Compound & Symmetry & Case & Theory & Remark & Result \\
\hline
cubic TiC (titanium monocarbide) & Fm-3m, no. 225 & random substitution of carbon by hydrogen, 12.0 defects per 100 lattice sites, i.e. 24% of the C sublattice & PBEsol & - & typical distance from H to the nearest H 2.98 Å; typical distance from H to the nearest C 2.97 Å; typical distance from H to the nearest Ti 2.09 Å; typical distance from C to the nearest C 3.01 Å; typical distance from C to the nearest Ti 2.06 Å; typical distance from Ti to the nearest Ti 2.92 Å \\
IrAl & Pm-3m & randomly placed interstitial H atoms, 11.8 per 100 lattice sites & PBEsol & a cell changed shape, which a film might not allow; not fully relaxed & typical distance from H to the nearest H 2.73 Å; typical distance from H to the nearest Al 2.02 Å; typical distance from H to the nearest Ir 1.71 Å; typical distance from Al to the nearest Al 2.89 Å; typical distance from Al to the nearest Ir 2.55 Å; typical distance from Ir to the nearest Ir 2.91 Å \\